I₆Mg₂Pb in C2/m, No. 12; r²SCAN+rVV10; mean distance from the Pb site to its 6 nearest neighbours: 3.200 Å